We ran HSE06+D3 on C2H5O3Re (P21/c) and found that its calculated E_g is 5.11 eV. When Al4In2As3P3 (#156) ((0001) biaxial strain, ε = -1.5%) is calculated with HSE, the calculated E_g is 1.31 eV. We ran r²SCAN on ordered ScTe0.5S0.5 (#160) (ε_biax = +2% in the (10-10) plane, all other strains zero) and found that its calculated E_g is 0.00 eV. We ran OFR2 on Co2Ru2NbAl (#44) and found that its calculated E_g is 0.00 eV. We ran vdW-DF3-opt2 on Cu5NiRu2 (#156) and found that its calculated E_g is 0.00 eV. We ran HSE on VTiMnTe4 (#8) (remark: not the ground state; doubtful) and found that its calculated E_g is 0.00 eV. We ran HSE06+D3(BJ) on C6H11NO2 (P-1) (+0.5% uniaxial strain along [010]) (remark: doubtful: a label or description may not fit the structure that was computed) and found that its calculated E_g is 6.58 eV. We ran HSE on Tl2NiNaF6 (#139) (at the lattice parameters of NaPdTl2F6) and found that its calculated E_g is 1.75 eV. When C9F5N (#2) is calculated with r²SCAN, the calculated E_g is 2.91 eV. When NiPtCoSi3 (#25) (-2.4% axial strain in the [100] direction) is calculated with PBEsol+DMFT, the calculated E_g is 0.00 eV. When TlAt (Fm-3m) is calculated with HSE, the calculated E_g is 2.29 eV. When WGa3Sc3O12 (#146) is calculated with LDA, the calculated E_g is 3.31 eV.